Computed values

Au₃Sr (space group Pnma) | DFT (r2SCAN) | abs. cross section per particle volume (small sphere in water, 400–700 nm): 26 μm²/μm³ | abs. cross section per particle volume (small sphere in water, 700–1350 nm): 6.9 μm²/μm³